Calculated properties

When BaGeLa2S2 (01-11) in P-3m1 is calculated with r²SCAN, the work function Φ is 2.48 eV. When CGaGeTi2 (1 1 1) in P21/m is calculated with r²SCAN, the work function Φ is 4.08 eV. We ran r²SCAN on AgIn2Th4Zr (1 0 1) in I4/mcm and found that its work function Φ is 3.47 eV. We ran r²SCAN on a (4 1 0)-oriented surface of molybdenum monoboride (MoB) in Pnma and found that its work function Φ is 4.76 eV.